Simulation summary

1. hydroxylated anatase TiO2(001) (4.7 terminal OH nm⁻²), reaction O-Ti(NMe2)3* → O-Ti(NMe2)(NMeCH2)* + HNMe2 (hydrogen transfer between ligands; following O-H* + Ti(NMe2)4 → O-Ti(NMe2)3* + HNMe2; the grafted Ti is bonded to one O of the surface), 1.28 nm² slab cell: HSE06-D3(BJ)//r²SCAN+rVV10 (remark: not checked against measurements; the starting surface has a lower form) activation barrier 1.60 eV, reverse barrier (from the adsorbed products) 0.68 eV
2. hydroxylated α-Al2O3(0001) slab carrying 15.3 bridging OH groups per square nanometre, reaction O-H* + Al(iPr)3 → O-Al(iPr)2* + C3H8 (first ligand exchange), periodic cell with a 1.37 nm² cross section: HSE06-D3(BJ)//r²SCAN+rVV10 (remark: r2SCAN+rVV10 missed its lab check on barriers; the saddle covers only part of the step) activation barrier (from the adsorbed state) 0.81 eV, transition-state energy (relative to the separated reactants) -0.91 eV, reverse barrier (from the adsorbed products) 2.43 eV, overall barrier (largest rise from any state to a later one, desorption included) 0.81 eV
3. bare GaAs(110), etch step *AsH2 + *AsH → *As + AsH3(g) (AsH3 forming from AsH2 and a neighbouring AsH; once the site has reacted with 3 HBr), 1.35 nm² cell: rev-vdW-DF2//r²SCAN+rVV10 (remark: not checked against measurements; the initial surface may have a lower form) activation barrier 0.52 eV
4. clean AlN(11-20), reaction Ga(C2H5)3(g) → Ga(C2H5)2* + C2H5* (dissociative adsorption; Ga(C2H5)2 goes to the N atom and C2H5 to the Al atom) at two bonded surface atoms (bare Al and bare N), 1.07 nm² cell: rev-vdW-DF2//r²SCAN+rVV10 (remark: r2SCAN+rVV10 missed its lab check on barriers; a lower path may exist) activation barrier (from the adsorbed state) 0.45 eV, transition-state energy (relative to the separated reactants) -1.95 eV, reverse barrier 0.09 eV
5. Ge(111) with every top Ge atom bearing a single Br, etch step Cl2(g) → Cl (on a further Br) + Cl (on a further Ge), with the surface's Ge-Br parted, which frees BrCl (the first reaction of Cl2 near the Ge-Ge back bond of (*Ge)3GeBr), lateral cell area of 1.25 nm²: RPBE//r²SCAN+rVV10 (remark: r2SCAN+rVV10 missed its lab check on barriers; another bond may react more easily) activation barrier (from the adsorbed state) 2.32 eV, transition-state energy (relative to the separated reactants) 2.40 eV, reverse barrier 2.70 eV, overall barrier (largest rise from any state to a later one) 2.40 eV
6. α-cristobalite SiO2(101) with 4.9 single silanols per nm², reaction O-Ge(OEt)3* + NH3 → O-Ge(NH2)(OEt)2* + EtOH (co-reactant's ligand exchange; following O-H* + Ge(OEt)4 → O-Ge(OEt)3* + EtOH; the grafted Ge is bonded to one O of the surface), 1.63 nm² cell: RPBE//r²SCAN+rVV10 (remark: r2SCAN+rVV10 missed its lab check on barriers; a higher saddle may lie on the way) activation barrier (from the adsorbed state) 1.02 eV, transition-state energy (relative to the separated reactants) 0.61 eV, reverse barrier (from the adsorbed products) 0.61 eV, overall barrier (largest rise from any state to a later one, desorption included) 1.02 eV
7. hydroxylated bixbyite In2O3(111) with 3.4 bridging OH/nm², reaction O-H* + SiH3(NiPr2) → O-SiH3* + HNiPr2 (first ligand exchange), 1.78 nm² slab cell: RPBE//r²SCAN+rVV10 (remark: r2SCAN+rVV10 missed its lab check on barriers; a barrierless path may exist; a lower path may exist; the saddle may be that of another motion) activation barrier (from the adsorbed state) 0.54 eV, transition-state energy (relative to the separated reactants) 0.81 eV, reverse barrier (from the adsorbed products) 0.59 eV
8. otherwise H-terminated GaN(0001), reaction N2H4(g) + Cl* → N2H3* + HCl(g) (exchange with a surface group; the molecule's H atom bonds to the surface group's Cl atom, and the rest of the molecule stays on the surface) at a surface Ga atom, 0.75 ML H coverage, H on an adjacent Ga, 1.05 nm² surface cell: RPBE//r²SCAN+rVV10 (remark: not checked against measurements; the barrier may be largely the molecule's release from another site; the products lie above the transition state; the saddle covers only part of the step) activation barrier (from the adsorbed state) 0.35 eV, transition-state energy (relative to the separated reactants) -0.82 eV, overall barrier (largest rise from any state to a later one, desorption included) 1.59 eV
9. five-coordinate site of GaF3(01-12), ligand transfer F* + BCl3 → Cl* + BFCl2, which hands Cl to a top Ga atom (originally bonded to 5 F; already with 2 Cl in place of as many F), lateral cell area of 2.01 nm²: rev-vdW-DF2//r²SCAN+rVV10 (remark: r2SCAN+rVV10 missed its lab check on barriers; a higher saddle may lie on the way; other bonds change too) activation barrier (from the adsorbed state) 1.69 eV, overall barrier (largest rise from any state to a later one, desorption included) 1.69 eV
10. bare GaP(110), etch step *GaCl2 + HCl(g) → *GaCl2-Cl + H (on 1 P), where Cl is shared with Ga (HCl splitting its H-Cl bond; once the site has reacted with 2 HCl), 1.25 nm² cell: ωB97M-V//r²SCAN+rVV10 (remark: not checked against measurements) activation barrier (from an intermediate) 1.24 eV, transition-state energy (relative to the separated reactants) -0.03 eV, reverse barrier (from an intermediate) 1.90 eV
11. hydroxylated hexagonal La2O3(0001), with 10.0 OH per nm², reaction O-H* + O-Zr(NEtMe)3* → (O)2Zr(NEtMe)2* + HNEtMe (later ligand exchange; following O-H* + Zr(NEtMe)4 → O-Zr(NEtMe)3* + HNEtMe; the grafted Zr is bonded to one O and one OH of the surface), 1.20 nm² cell: ωB97M-V//r²SCAN+rVV10 (remark: r2SCAN+rVV10 missed its lab check on barriers) activation barrier 0.28 eV, reverse barrier (from the adsorbed products) 0.87 eV, overall barrier (largest rise from any state to a later one, desorption included) 0.95 eV
12. amorphous Si3N4 with NH2 and NH surface densities of 4.3 and 4.3 nm⁻², etch step (*N)3SiF + HCl(g) → (*N)2SiClF + *NH (HCl breaking the Si-N back bond), attack on the 1.74 Å bond of the Si with pre-reaction bonds to F (1.61 Å) and N (1.74, 1.74, 1.75 Å), in a cell of 1.16 nm²: HSE06-D3(BJ)//r²SCAN+rVV10 with a ωB97M-V cluster correction (remark: r2SCAN+rVV10 missed its lab check on barriers; a higher saddle may lie on the way; a proton is already shared or passed in the adsorbed state; its edge-sharing tetrahedra may be unusually reactive; one patch of a glass that a learned potential made; one site of one small amorphous model; the saddle covers only a later part of the step; the surface is metastable, as it has a lower form) activation barrier (from the adsorbed state) 2.31 eV
13. Si(100) (2×1) surface with two H per dimer, one on each dimer atom, reaction Si-H* + SbCl3 → Si-SbCl2* + HCl (ligand exchange on a hydrogen-ended surface), 1.18 nm² slab cell: HSE06-D3(BJ)//r²SCAN+rVV10 (remark: not checked against measurements; a lower path may exist) activation barrier (from the adsorbed state) 1.93 eV, transition-state energy (relative to the separated reactants) 1.27 eV, reverse barrier (from the adsorbed products) 1.62 eV, overall barrier (largest rise from any state to a later one, desorption included) 1.93 eV
14. clean w-ZnO(10-10), ligand transfer O* + WOF4 → O-WOF3* + F*, which hands F to a top Zn atom (originally bonded to 3 O), lateral cell area of 1.34 nm²: HSE06-D3(BJ)//r²SCAN+rVV10 (remark: not checked against measurements; a higher saddle may lie on the way) activation barrier (from the adsorbed state) 0.56 eV, transition-state energy (relative to the separated reactants) -1.97 eV, reverse barrier 0.17 eV
15. clean InAs(001) beta2(2x4), reaction HCl(g) → Cl* + H* (dissociative adsorption) at the two atoms of one dimer (bare As and bare As), top-layer dimer, 2.96 nm² cell: RPBE//r²SCAN+rVV10 (remark: r2SCAN+rVV10 missed its lab check on barriers) activation barrier (from the adsorbed state) 0.96 eV, transition-state energy (relative to the separated reactants) 0.99 eV, reverse barrier 0.29 eV
16. Si40O70 model of amorphous SiOₓ with x = 1.75, reaction Si-O + H2 → Si-H + H-O of one molecule with one Si-O bond, bond with min. E_TS among those tested: rev-vdW-DF2 on r²SCAN+rVV10 geometries (remark: barely checked against measurements; the glass is a bond-switching model; probably about 0.2 eV too low, to judge by coupled cluster on molecules) activation barrier (from the molecule's lowest state beside the bond) 1.94 eV
17. glassy Hf2Si2O5N2, reaction Hf-O + HCl → Hf-Cl + H-O of one molecule with one Hf-O bond, bond with min. E_TS among those tested: rev-vdW-DF2 on r²SCAN+rVV10 geometries (remark: barely checked against measurements; a learned potential made the glass; probably about 0.2 eV too low, to judge by coupled cluster on molecules; the search is unsure in glasses with a metal; the molecule may have easier ways to react; the attacked bond doesn't fully break) activation barrier (from the molecule's lowest state beside the bond) 0.08 eV
18. (110)-oriented MgF2 surface, ligand transfer F* + GeCl4 → Cl* + GeFCl3, which hands Cl to a top Mg atom (originally bonded to 5 F), lateral cell area of 1.58 nm²: RPBE//r²SCAN+rVV10 (remark: r2SCAN+rVV10 missed its lab check on barriers; the saddle covers only part of the step) activation barrier (from the adsorbed state) 0.59 eV, transition-state energy (relative to the separated reactants) 0.80 eV
19. otherwise clean Si0.5Ge0.5(001)-(2×1) coherently strained to Si (−2.0% strain), reaction SbH* → Sb* + H* (decomposition of an adsorbed fragment; the group's H moves to a surface Ge atom that is bonded to its site) bridging neighbouring atoms of two dimers in one row (Si and Si), 2.36 nm² slab cell: RPBE//r²SCAN+rVV10 (remark: r2SCAN+rVV10 missed its lab check on barriers; one random arrangement of the alloy; the reference surface relaxed to a lower form) activation barrier 0.65 eV, reverse barrier 0.57 eV
20. (0001)-oriented LaF3 surface, ligand transfer F* + AlCl(CH3)2 → CH3* + AlFCl(CH3), which hands CH3 to a top La atom (originally bonded to 9 F; already with 2 CH3 in place of as many F), lateral cell area of 1.33 nm²: rev-vdW-DF2//r²SCAN+rVV10 (remark: r2SCAN+rVV10 missed its lab check on barriers; a higher saddle may lie on the way) activation barrier (from the adsorbed state) 2.03 eV, transition-state energy (relative to the separated reactants) 0.47 eV, reverse barrier (from the adsorbed products) 1.20 eV
21. (010)-oriented YF3 surface, ligand transfer F* + AlCl(CH3)2 → Cl* + AlF(CH3)2, which hands Cl to a top Y atom (originally bonded to 8 F), lateral cell area of 1.66 nm²: rev-vdW-DF2//r²SCAN+rVV10 (remark: r2SCAN+rVV10 missed its lab check on barriers; a higher saddle may lie on the way; a lower path may exist) activation barrier (from the adsorbed state) 0.33 eV, transition-state energy (relative to the separated reactants) -0.96 eV, reverse barrier (from the adsorbed products) 0.73 eV, overall barrier (largest rise from any state to a later one, desorption included) 1.62 eV
22. Ni(100) at zero adsorbate coverage, etch step CF4(g) → CF3 (on 3 Ni) + F (on 2 Ni) (CF4 breaking its C-F bond), lateral cell area of 0.96 nm²: r²SCAN+rVV10 (remark: not checked against measurements) activation barrier (from the adsorbed state) 1.39 eV, transition-state energy (relative to the separated reactants) 1.16 eV, reverse barrier 2.50 eV, overall barrier (largest rise from any state to a later one) 1.39 eV
23. hydroxylated m-HfO2(-111) (2.3 terminal OH nm⁻², 2.3 bridging OH nm⁻²), reaction O-H* + O-Ga(OH)2* → (O)2Ga(OH)* + H2O (condensation; following O-H* + GaMe3 → O-GaMe2* + CH4 and then O-GaMe2* + H2O → O-GaMe(OH)* + CH4 and then O-GaMe(OH)* + H2O → O-Ga(OH)2* + CH4; the grafted Ga is bonded to one O and one OH of the surface), 1.31 nm² slab cell: HSE06-D3(BJ)//r²SCAN+rVV10 (remark: not checked against measurements) activation barrier 1.35 eV, reverse barrier (from the adsorbed products) 0.28 eV, overall barrier (largest rise from any state to a later one, desorption included) 2.12 eV